Simulation summary

Al<sub>2</sub>Li<sub>3</sub>PdZr<sub>2</sub> [P3m1, no. 156] (on the lattice of Zr2PdCu3Al2) was studied in r²SCAN, where its electronic DOS in a window of about ±0.2 eV centered on the Fermi energy equals 0.632 states/eV per atom. Within optB88-vdW, TaMoSi3C5 [P3m1] is found to have an electronic DOS in a window of about ±0.2 eV centered on the Fermi energy of 0.319 states/eV per atom. Within GGA-PBEsol, Ga<sub>2</sub>B<sub>2</sub>As<sub>3</sub>Sb [P3m1, no. 156] (-2% biaxial strain in the (10-10) plane) is found to have an electronic DOS in a window of about ±0.2 eV centered on the Fermi energy of 0.170 states/eV per atom, an energy relative to the unstrained structure of 7.164 meV per atom and an average in-plane stress (tensile positive) of -3.423 GPa. Measurements on IrMn3 (Pm-3m) find an ordered moment of 2.6 μB (L12 (AuCu3 type), for Mn). Within HSE, IrMn<sub>3</sub> [Pm-3m, no. 221] is found to have an electronic DOS in a window of about ±0.2 eV centered on the Fermi energy of 0.302 states/eV per atom, an electron spin polarization in an energy window around E<sub>F</sub> of -38.86 % and a maximum atom-resolved spin moment of 4.211 Bohr magnetons. Mn<sub>2</sub>YbLiP<sub>2</sub> [P-3m1, no. 164] was studied in GGA-PBEsol (remark: not the ground state; doubtful), where its electronic DOS in a window of about ±0.2 eV centered on the Fermi energy equals 1.552 states/eV per atom, its G<sub>Hill</sub> equals 83.27 GPa, its E<sub>VRH</sub> equals 204.8 GPa, its elastic modulus C<sub>11</sub> equals 277.0 GPa, its elastic modulus C<sub>12</sub> equals 105.0 GPa and its elastic modulus C<sub>13</sub> equals 49.39 GPa. Within SOGGA, La<sub>2</sub>ZnMgGe<sub>2</sub> [Immm, no. 71] (on the lattice of MgZnLa2Sn2) is found to have an electronic DOS in a window of about ±0.2 eV centered on the Fermi energy of 0.512 states/eV per atom. Mn<sub>2</sub>VZrHf<sub>2</sub>Si<sub>4</sub> [Cm, no. 8] (+2.4% uniaxial strain along [010], other dimensions held) was studied in r²SCAN (remark: doubtful: the average over energy may be far from the value at the Fermi level itself, and can even change the other way), where its electronic DOS in a window of about ±0.2 eV centered on the Fermi energy equals 0.635 states/eV per atom. Within r²SCAN, Sc<sub>4</sub>GaC<sub>2</sub>Bi [P-6m2, no. 187] (on the lattice of Sc4GaC2Sb) is found to have an electronic DOS in a window of about ±0.2 eV centered on the Fermi energy of 0.259 states/eV per atom, a G<sub>Hill</sub> of 65.89 GPa, an E<sub>VRH</sub> of 163.9 GPa, an elastic modulus C<sub>11</sub> of 210.4 GPa, an elastic modulus C<sub>12</sub> of 73.09 GPa and an elastic modulus C<sub>13</sub> of 48.39 GPa.